DFT results

Within r2SCAN with HSE06 band edges, the ZrO₂–Pt₃Hf interface (remark: a learned potential made the glass; doubtful) is found to have a p-type barrier height of 3.271 eV. Within HSE06+SOC, Si0.03125Ge0.96875/Si0.96875Ge0.03125 on Si0.25Ge0.75(001) is found to have a conduction band discontinuity ΔE_c (positive if higher in the second layer) of -0.713 eV, a valence band discontinuity ΔE_v (positive if higher in the first layer) of 0.602 eV, a computed band gap of the first layer of 0.739 eV and a computed band gap of the second layer of 0.629 eV. cubic AuZn(110)/chalcopyrite AgInTe₂(110) was studied in r2SCAN+rVV10 (remark: this method failed a lab check: work of separation), where its ideal work of separation equals 1.06 J/m2. monoclinic ScNbO₄(010) with a monoclinic Nb₂O₅(111) overlayer was studied in r2SCAN+rVV10 with HSE06 band edges, where its valence band discontinuity ΔE_v (positive if higher in the film) equals 0.06 eV and its conduction band discontinuity ΔE_c (positive if higher in the film) equals -0.97 eV. Within r2SCAN+rVV10, P4/mmm TiAlN2(001) [rock salt (100)] on Ia-3d Y3Al5O12(110) is found to have a shortest nearest-neighbour distance across the interface of 1.78 angstrom. Within r²SCAN, the Hf₃Si₂–Si(111) interface, with segregated Se is found to have an areal energy density of the interface of 0.81 J/m2. monolayer SnSe₂/graphite was studied in r2SCAN+rVV10 with HSE06 band edges (remark: this method failed a lab check: a barrier's change between two contacts, against spectra), where its n-type barrier height equals 0.208 eV and its p-type barrier height equals 1.227 eV. Within r2SCAN+rVV10, pyrite-type PdSb₂(100)/hexagonal PtSn(10-11) is found to have an ideal work of separation of 1.85 J/m2, a shortest nearest-neighbour distance across the interface of 2.71 angstrom and a contact potential difference Φ(film) − Φ(substrate) of -0.24 eV.